{"compound": "CsNbWN4", "space_group": "R-3m", "method": "HSE06", "computed minimum direct band gap [eV]": 2.81}
{"compound": "Ti2ZnPb", "space_group": "Cmmm", "method": "r2SCAN", "ρ [g/cc]": 7.35, "cohesion energy [eV per atom]": 3.34, "density of states at the Fermi level [per eV per atom]": 0.558}